aqueous oxidation of the Ge-Ge bond of GeH3-GeH3 (a cluster model of germanium) by peracetic acid, 3 additional explicit water molecules, 1 M etchant, single-step oxidation; ωB97M-V/C-PCM//B3LYP-D4 (remark: this method missed its lab check); G_rel of the reactant complex (RC) at 25 °C, with the infinitely separated reactants set to zero: 38.0 kJ mol⁻¹; Gibbs energy ΔG of the post-reactive complex relative to the reactants at infinite separation (25 °C): -319.7 kJ mol⁻¹
silicon, Ti_i, under the most favourable growth conditions for the dopant, Δμ_Ti = -1.66 eV relative to the elemental phase; r2SCAN with HSE06 band edges (remark: a lower state may be missing); E_f(q = +2, EF = E_VBM): 2.01 eV; E_f(q = +1, EF = E_VBM): 2.17 eV; E_f(q = 0, EF = E_VBM): 3.08 eV; E_f(q = -1, EF = E_VBM): 4.30 eV; E_f(q = -2, EF = E_VBM): 5.94 eV; defect formation energy at mid-gap: 2.74 eV
(benzene)(1,3-cyclohexadiene)ruthenium adsorbed on α-cristobalite SiO2(101) with 4.9 single silanols per nm², intact molecule, surface coverage 0.61 nm^-2; r2SCAN+rVV10; adsorption-induced deformation energy of the surface: 0.18 eV; adsorbate preparation energy: 0.04 eV; interaction energy between the distorted adsorbate and distorted surface: -1.06 eV; nonlocal correlation contribution to the adsorption energy (dispersion): -0.47 eV
HZO (space group Pc, #7), Ge_Hf, polar orthorhombic phase, Hf and Zr in alternate (001) planes, charge +1, spin 1/2, about C1 symmetry, nucleus: O with 1 Ge at 1.98 Å, 1 Hf at 2.09 Å and 1 Zr at 2.24 Å, 2.32 Å from the atom with the most spin; DD-PBE0 on HSE06 geometries; isotropic part of the ¹⁷O hyperfine tensor: -41.3 MHz; axial component of the ¹⁷O hyperfine tensor, (A∥ − A_iso)/2: -44.6 MHz; oxygen-17 quadrupole coupling constant (QCC): -3.84 MHz; Voronoi atomic spin population ρ: 0.268 electrons
aqueous [Pb(OH)2(H2O)2], distorted seesaw, singlet; B3LYP-D4/C-PCM with no outer waters; length of the O–H bond to the most positive H atom: 0.971 Å; ZPVE: 182.4 kJ mol⁻¹; ligancy of Pb: 4
H-occupied O vacancy in amorphous In-Ga oxide with In:Ga = 3:1, averaged across sites; HSE06 + transition-state theory with r2SCAN prefactors (remark: a learned potential made the glass; not checked against measurements; in r2SCAN it would probably ionise first at some sites); log10(rate/s⁻¹) at T = 100 °C, metal-bound H hopping to another metal by the lowest-barrier path, charge +1: -8.6; log10(rate/s⁻¹) at T = 250 °C, metal-bound H hopping to another metal by the lowest-barrier path, charge +1: -2.4; log10(rate/s⁻¹) at T = 400 °C, metal-bound H hopping to another metal by the lowest-barrier path, charge +1: 1.1
indium gallium zinc oxide (space group R3m, #160), Si_Ga, ordered model, q = +1; DFT-HSE06; distance between Si and its 3 nearest O neighbours: 1.72 Å; radial force constant kr between Si and each of its 3 nearest O neighbours: 11.3 eV/Å²; separation between silicon and its 4th closest neighboring oxygen atom: 1.81 Å; bond-stretching force constant k between Si and its 4th closest O atom: 3.2 eV/Å²; separation between silicon and its 5th closest neighboring oxygen atom: 1.83 Å; bond-stretching force constant k between Si and its 5th closest O atom: 2.6 eV/Å²
Mo lattice-matched in-plane to an Ir(100) substrate, 2 atomic layers; r2SCAN+rVV10; work function: 4.58 eV; shortest interfacial bond length to substrate Ir: 2.69 Å; QTAIM (Bader) charge per atom of the first layer: 0.56 e; absolute Hirshfeld spin moment per atom of the top layer: 0.00 μB; d-band center of the top layer relative to the Fermi level: -0.16 eV
zinc-doped cubic rocksalt GaN (12.5% of cation sites) with a compensating nitrogen deficiency of 4.17% of the N sites, zero external stress, random alloy modelled by one Ga42Zn6N46 SQS; DFT-PBEsol (remark: not checked against measurements); lattice constant a: 4.257 Å
single Mo adatom on Ru(0001) with Mn in a quarter of its top layer; DFT-PBEsol (remark: the added element's arrangement is assumed); shortest interatomic distance to Ru at the top of the lowest hopping barrier: 2.27 Å; height h at the TS of the most favorable hop, above the top atom of the clean surface: 1.70 Å; q_Bader at the saddle point of the easiest hop: 0.36 e; absolute value of the Hirshfeld-projected spin moment on the adatom, easiest-hop TS: 0.33 μB
(31-42)-twin boundary in WC-prototype TaN; DFT-r2SCAN (remark: a lower structure may exist); largest interstitial site radius, taken to the nearest atomic centre rather than the atom's surface: 2.12 Å
monoclinic ZrO2 (space group P21/c), interstitial N, charge 0, spin 1/2, about C1 symmetry, nucleus: Zr with 7 O at 2.08 to 2.32 Å and 1 N at 2.22 Å, 2.22 Å from the atom with the most spin; DD-PBE0 on HSE06 geometries (remark: this charge is never the stable one; the isotropic part is numerically unsure by about 3 MHz; the isotropic part lacks core polarization); isotropic ⁹¹Zr HFCC: 6.29 MHz
amorphous Al2O3 film surface with an areal OH density of 7.2/nm², reaction HfCpCl3 → Hf(C5H5)Cl2* + Cl* (with one of the surface's OH pulled off it and onto the Hf in the product's settled form; HfCpCl3 = trichloro(cyclopentadienyl)hafnium), 1.11 nm² periodic slab model; ωB97M-V//r2SCAN+rVV10 (remark: r2SCAN+rVV10 missed its lab check on barriers; one patch of a glass that a learned potential made; other bonds change too; the saddle may be that of another motion; the slab has a lower form); energy of the transition state with respect to the separated reactants: -1.12 eV
gas-phase dissociative electron attachment e⁻ + TeCl(OEt) → Te(OEt) + Cl⁻; B2GP-PLYP-D3(BJ)//ωB97X-D3(BJ) (remark: not checked against measurements); minimum energy thermochemically required for the reaction at 0 K: -0.82 eV
Ge-Si bond rupture by the OH⁻ anion in aqueous media for the native-oxide-capped SiGe cluster model Ge(OSiH3)(SiH3)2-SiH3, associative pathway, 3 additional explicit waters, etchant concentration 1 mol/L; ωB97M-V/SMD//B3LYP-D4 (remark: this method missed its lab check; no saddle was found, so a constrained structure stands in for it); electronic energy of the second transition state (Ge–Si bond breaking) with respect to the isolated reactants: 39.0 kJ mol⁻¹
amorphous HfO2 film surface with an areal OH density of 6.7/nm², reaction O-[C3H9Si]* + HfCp(NMe2)3 → O-Hf(C5H5)(NMe2)2* + [C3H9Si]NMe2 (HfCp(NMe2)3 = (cyclopentadienyl)tris(dimethylamido)hafnium) at a full inhibitor layer of (dimethylamino)trimethylsilane (bound by SiMe3(NMe2) + H* → SiC3H9* + C2H7N; 2.5 per nm²), 1.19 nm² periodic slab model; rev-vdW-DF2//r2SCAN+rVV10 (remark: not checked against measurements; one patch of a glass that a learned potential made; other bonds change too; the separated products may be too high); ΔE_rxn (separated reactants → separated products): -0.04 eV
Si dangling bond (backed by two Ge and one O) with P in place of the Si near the interface of HfO2/SiO2 on Si0.75Ge0.25(001) strained to Si, Si0.75Ge0.25 side of interface 4, the lower (001) face of Si0.75Ge0.25 against SiO2, 0.4 Å in; HISS (remark: one site in one model; shallow levels aren't counted); stable charge state across the Si0.75Ge0.25 band gap: 0.00 e
Al(CH3)2Br(ads) → Al(CH3)Br(ads) + CH3(ads) on W(110); optB88-vdW//rev-vdW-DF2 (remark: the same calculation in rev-vdW-DF2 missed its lab check; no saddle, as the path falls straight to the products; a reactant or product has no intact minimum); E_max of the proposed path vs. gas-phase reactant: -2.38 eV
reaction NbF5(g) + 2 SiCl4(g) + 13/2 H2(g) → NbSi2(s) + 8 HCl(g) + 5 HF(g); RPBE//rev-vdW-DF2 (remark: this method missed its lab check, putting depositions too far uphill); E_elec(products) − E_elec(reactants): 8.55 eV; reaction Gibbs energy at 200 °C with all gaseous species at partial pressures of 1 bar: 6.24 eV; reaction Gibbs energy at 300 °C with all gaseous species at partial pressures of 1 bar: 5.69 eV; reaction Gibbs energy at 400 °C with all gaseous species at partial pressures of 1 bar: 5.15 eV
O-site vacancy in amorphous quaternary In–Ga–Zn–O, In:Ga:Zn = 2:1:1, 171-atom model no. 4; HISS + transition-state theory with r2SCAN prefactors (remark: a learned potential made the glass; not checked against measurements; the highest saddle's energy is only estimated; corrected for the glass's own relaxation); log10 of the defect diffusion coefficient in cm²/s for charge state +2 at 100 °C: -16.4; log10 of the defect diffusion coefficient in cm²/s for charge state +2 at 200 °C: -13.3; log10 of the defect diffusion coefficient in cm²/s for charge state +2 at 300 °C: -11.3; log10 of the defect diffusion coefficient in cm²/s for charge state +2 at 400 °C: -10.0
wurtzite-phase ZnO(0001), hydroxylated at 5.6 bridging OH per nm², with a subsequently adsorbed load of 3.7 HCl per nm², in-plane supercell area: 1.08 nm2; r2SCAN+rVV10 (remark: a rebuilt layer, which a real surface needn't reach; from a provisional projection; the polar slab has an unscreened field); mean ICOHP in the starting surface of the zinc–oxygen back bonds that remain intact, surface Zn subsequently bonded to 1 added Cl: -1.96 eV; back-bond strength as mean ICOHP after modification, intact Zn–O bonds of surface Zn bonded to 1 added Cl: -1.93 eV
CH3C(O)CHC(O)CH2O* + O* → CH3C(O)CHC(O)CHO* + OH* on Cu(111); harmonic transition-state theory on optB88-vdW//rev-vdW-DF2 (remark: the same calculation in rev-vdW-DF2 missed its lab check on barriers); log10 of the site-normalized forward rate constant in s⁻¹ at unit coverages, 200 °C: 6.2; log10 of the site-normalized forward rate constant in s⁻¹ at unit coverages, 300 °C: 7.4; log10 of the site-normalized forward rate constant in s⁻¹ at unit coverages, 400 °C: 8.2; log10(k_rev/s⁻¹) at 300 °C, per site at unit coverages: 5.8
gallium arsenide (space group F-43m, #216), As recoil, PKA coordinated by 4 Ga, 144-atom supercell, 0 K, recoil direction [0.17 -1 0.01], 48° from the direction to a bonded neighbor, impact parameter 1.6 Å with the Ga atom 4.4 Å ahead; r2SCAN molecular dynamics (remark: not checked against measurements); total formation energy of the relaxed defects left by a recoil of 15.7 eV: 7.42 eV; total formation energy of the relaxed defects left by a recoil of 17.2 eV: 7.30 eV
As-substituted 4H-SiC (P63mc, dopant concentration 7.6×10²⁰ cm⁻³, 1.56% of Si positions), dopants: neutral and periodic, site: quasi-cubic, neighbors: 4 C, lattice: undoped r2SCAN, site symmetry: 3m, SOC: off; TASK on r2SCAN geometries (remark: not checked against measurements; another form is close in energy, and other methods may prefer it); energy shift of the top of the valence band on doping, with the cores of the host atoms lined up: -0.024 eV; unfolded spectral weight of the valence band maximum: 99 %; As contribution to the valence band maximum: 0.2 %; host-core-aligned shift of the conduction band minimum (CBM) with doping: -0.068 eV; retained spectral weight at the conduction band minimum (CBM): 93 %; projection of the CBM state onto As: 3.3 %